Within rev-vdW-DF2, W(110) with adsorbed WBr (remark: some starts fell apart, so it may be short-lived) is found to have a shortest bond from adsorbate W to surface W of 2.51 angstrom and a d_W–Br of the adsorbed species of 2.44 angstrom.